Computed values

PBE+D3(BJ) run on hexagonal Sr₃InN₃ (#176) (remark: doubtful: it includes the strain energy of another functional's geometry) finished: E_f = -0.52 eV atom⁻¹
r2SCAN+D3(BJ)-ATM run on monoclinic CdZn₆O₇ (#12) finished: E_f = -1.49 eV atom⁻¹
r²SCAN run on monoclinic Cd₆TeSSe₄ (#8) finished: E_f = -0.72 eV atom⁻¹
LDA run on PdTaNbS6 (Cm) finished: E_f = -1.07 eV atom⁻¹
PBE run on orthorhombic ordered TiGa₀.₅Al₀.₅ (#47) finished: E_f = -0.44 eV atom⁻¹
MACE-MPA-0+D3(BJ) (machine-learned potential) run on cubic ordered Sn₀.₂₅Si₀.₇₅C (#215) finished: E_f = 0.01 eV atom⁻¹
LAK run on InGaSb2 (Cm) (remark: doubtful: it includes the strain energy of another functional's geometry) finished: E_f = -0.27 eV atom⁻¹
PBEsol run on orthorhombic Al₂In₂PAs₃ (#38) finished: E_f = -0.32 eV atom⁻¹
vdW-DF-C09 run on trigonal CsRbHfF₆ (#156) finished: E_f = -3.81 eV atom⁻¹
PBEsol run on MnRh (Pm-3m) finished: E_f = -0.09 eV atom⁻¹
PBEsol+D3(BJ) run on AlGa2B3N3As3 (P-62m) finished: E_f = 0.10 eV atom⁻¹
PBE run on orthorhombic ZnCd₃S₃Se (#38) finished: E_f = -0.67 eV atom⁻¹
PBE+D3(BJ) run on monoclinic Hf₂SSe₂Te (#8), freestanding sheet, 1 layer finished: E_f = -1.18 eV atom⁻¹
PBEsol run on monoclinic Cs₂LiGaHF₅ (#8) finished: E_f = -2.43 eV atom⁻¹
MACE-MPA-0+D3(BJ) (machine-learned potential) run on ordered Zr₀.₇₅Ti₀.₂₅Se₂, freestanding sheet finished: E_f = -1.17 eV atom⁻¹
PBE+D3(BJ) run on Fe2AsI (P4mm) finished: E_f = 0.02 eV atom⁻¹
r²SCAN run on orthorhombic TaNbW₂O₈ (#35) finished: E_f = -2.44 eV atom⁻¹
r2SCAN+rVV10 run on orthorhombic ordered Hf₀.₂₅Ti₀.₇₅O₂ (#21) (remark: doubtful: it includes the strain energy of another functional's geometry) finished: E_f = -3.53 eV atom⁻¹
PBEsol run on La2Mg7Cd (C222) finished: E_f = -0.02 eV atom⁻¹
r²SCAN run on orthorhombic ordered Sn₀.₂₅Si₀.₇₅O₂ (#47) (remark: doubtful: it includes the strain energy of another functional's geometry) finished: E_f = -2.50 eV atom⁻¹
PW91 run on Ti2NbVSi8 (C222) (remark: doubtful: it includes the strain energy of another functional's geometry) finished: E_f = -0.49 eV atom⁻¹
SevenNet-0 (machine-learned potential) run on LiO4Cl (Cmcm) finished: E_f = -0.58 eV atom⁻¹ [experiment: LiO4Cl (Pnma): formation enthalpy = -381 kJ/mol (298.15 K)]
LDA run on rhombohedral Bi₂Se₃ (#166) finished: E_f = -0.37 eV atom⁻¹ [experiment: formation enthalpy = -139.95 kJ/mol, or -0.2901 eV/atom]
PBE run on tetragonal LaSbTe (#129) (remark: doubtful: it includes the strain energy of another functional's geometry) finished: E_f = -1.24 eV atom⁻¹